First-principles data

We ran PBEsol+D3 on Al<sub>3</sub>Ga<sub>5</sub>P<sub>3</sub>As<sub>4</sub>Sb in Pm, No. 6 (remark: doubtful: it includes the strain energy of another functional's geometry) and found that its energy of mixing from Ga8P3As4Sb and Al8P3As4Sb in the Pm structure is 8.366 meV/atom.